hybrid DFT (HSE06) run on baddeleyite (ZrO2), point defect Be_Zr, charge -1, spin 1/2, about C1 symmetry, nucleus: Zr with 7 O at 2.04 to 2.27 Å, 2.27 Å from the atom with the most spin (remark: this charge is never the stable one; the isotropic part lacks core polarization) finished: axial ⁹¹Zr hyperfine coupling b (A∥ = a + 2b) = 0.52 MHz
HSE06-D3(BJ)//r2SCAN+rVV10 with a CCSD(T) cluster correction run on SH/H-terminated Ge(100)-(2×1) (one of each per dimer, all SH on one side of the row), etch step (*Ge)2(*GeH)Ge(SH) + HF(g) → (*Ge)2(*GeH)GeF + H2S(g) (HF replacing SH), at the Ge that starts bonded to S at 2.27, Ge at 2.45, Ge at 2.46 and Ge at 2.51 Å, whose 2.27 Å bond breaks, 1.28 nm² cell (remark: r2SCAN+rVV10 missed its lab check on barriers) finished: activation barrier (from the adsorbed state) = 1.47 eV, transition-state energy (relative to the separated reactants) = 1.11 eV, reverse barrier (from the adsorbed products) = 1.13 eV
rev-vdW-DF2 run on Mo(acac)3 adsorbed on Zn-precovered Mo(110) (14.3 Zn/nm²), 1.75 nm² cell, acac: acetylacetonate finished: net Bader charge on the adsorbate = 0.04 e, work function change on adsorption = -1.07 eV, highest harmonic wavenumber of the adsorbate = 3112 cm-1
r2SCAN ΔSCF on r2SCAN+rVV10 geometries run on β-Si3N4(0001) with 6.0 NH2 and 6.0 NH per nm², Cl atom (in Cl3H3N2W; bonded to W; one of 3 alike) of the adsorbed product of the step N-WCl4* + N2H4 → N-WCl3(NHNH2)* + HCl (earlier: WCl5 binds at N-H and loses Cl as HCl), coverage 0.67 per nm² (remark: not checked against measurements; the product may have lower forms) finished: core-level Cl 2p3/2 binding-energy shift (relative to Cl bonded to H in gaseous HCl) = -5.25 eV, initial-state part of the Cl 2p3/2 shift (relative to Cl bonded to H in gaseous HCl) = -2.63 eV, final-state (screening) part of the Cl 2p3/2 shift (relative to Cl bonded to H in gaseous HCl) = -2.62 eV
DD-PBE0 on HSE06 geometries run on ordered Hf0.5Zr0.5O2 (Pc, no. 7), point defect Pt_Hf, polar orthorhombic phase, Hf and Zr in alternate (001) planes, charge -1, spin 1/2, about C1 symmetry, nucleus: Hf with 7 O at 2.06 to 2.25 Å, 3.57 Å from the atom with the most spin (remark: hardly checked against measurements for such a metal; the isotropic part lacks core polarization) finished: isotropic ¹⁷⁷Hf hyperfine coupling a = -1.65 MHz, axial ¹⁷⁷Hf hyperfine coupling b (A∥ = a + 2b) = 0.33 MHz
hybrid DFT (HSE06) run on wurtzite BeO (P63mc), Li on Be's site next to a vacancy of Be, in its lowest form at each charge (remark: the pair may not be bound; not checked against measurements) finished: transition level above the valence band top at a hydrostatic volume change of -1.5% (-1/-2) = 2.463 eV, transition level above the valence band top at a hydrostatic volume change of +1.5% (-1/-2) = 2.406 eV, transition level above the valence band top at -2% biaxial strain in the (001) plane (-1/-2) = 2.579 eV, transition level above the valence band top at +2% biaxial strain in the (001) plane (-1/-2) = 2.195 eV, transition level above the valence band top at -1% strain under uniaxial stress along [100] in the most favourable orientation (-1/-2) = 2.482 eV, transition level above the valence band top at +1% strain under uniaxial stress along [100] in the most favourable orientation (-1/-2) = 2.413 eV
hybrid DFT (HSE06) run on rhombohedral Bi2Te3 (R-3m, no. 166), point defect Ag_i (remark: a lower state may be missing; this method missed its lab check) finished: highest stable charge = 1 e, lowest stable charge = 0.00 e
LAK on r2SCAN geometries run on amorphous Ga-Zn oxide (Ga:Zn = 1:1), O atom (bonded to 3 Ga; 2.93 Å from the defect) at an O vacancy holding two H (charge 0; as two H on metals; the missing O was bonded to 2 Ga and 1 Zn; nearest metals Ga at 1.7 Å, Ga at 2.9 Å, Ga at 3.1 Å, Zn at 3.6 Å and Ga at 3.7 Å) (remark: such values missed their lab check; a learned potential made the glass; includes a lasting rearrangement of the glass) finished: quadrupole coupling C_Q of ¹⁷O = 4.43 MHz
rev-vdW-DF2 on r2SCAN+rVV10 geometries run on amorphous GeS2, one Cl2 molecule, at one cell's lowest site, centred 3.68 Å from the nearest atom of the undisturbed glass, closest contact Cl to S 2.65 Å (remark: not checked against measurements; a learned potential made the glass; for the intact gas, which may also react with the glass) finished: solution energy (from the free gas, negative if bound) = -0.84 eV
HSE06 ΔSCF on r2SCAN+rVV10 geometries run on OH-terminated α-Al2O3(1-102) with terminal and bridging OH densities of 4.1 and 4.1 nm⁻², respectively, surface Al atom (bonded to 5 O, and to S of the adsorbate; 1.6 Å below the adsorbate-free surface's top heavy atom) beside intact adsorbed EtSH, coverage 0.82 per nm² (remark: its lab check passed, but had no case like this; at best metastable, as a reacted form is lower) finished: core-level Al 2p3/2 binding-energy shift (relative to the substrate's own line) = 0.13 eV
binary-encounter-Bethe (BEB) theory on Hartree-Fock orbitals with an ωB97M-V threshold run on gaseous CoF(iPr-amd), name: (N,N'-diisopropylacetamidinato)fluorocobalt (remark: not checked against measurements; its ionization threshold is unsure) finished: peak total electron-impact ionization cross section = 26.5 Å², electron energy at the peak of the ionization cross section = 86 eV
LAK + Landauer transport run on N-containing symmetric tilt CSL boundary Σ13 (510)[001] in fcc-Cu, interstitial, 1.02 solute atoms per nm² (remark: the same calculation in r2SCAN missed its lab check on pure metals' clean boundaries; may not be converged) finished: specific resistance added to the clean boundary's = 0.155 fΩ m², specific resistance = 0.270 fΩ m², mean electron reflection probability = 23.3 %, Landauer conductance per area = 0.8632 ×10¹⁵ S/m²